First-principles data

(110) surface of silicon with every outermost atom terminated by a single hydrogen atom, etch step Br2(g) → Br (on a further Si) + Br (on the site's own Si), with the surface's Si-Si parted, and Si-H formed (the first reaction of Br2 near the Si-H end group's bond of (*Si)(*SiH)2SiH), 1.25 nm² cell
functional: r2SCAN+rVV10
remark: its k-points omit Γ, so the gap may be too wide
calculated electronic gap of the starting thin slab model, counting surface states: 2.07 eV
calculated E$_{g}$ of the thin slab at the TS, surface states included: 1.44 eV
calculated thin-slab energy gap with the products still on the surface, taking surface states into account: 1.17 eV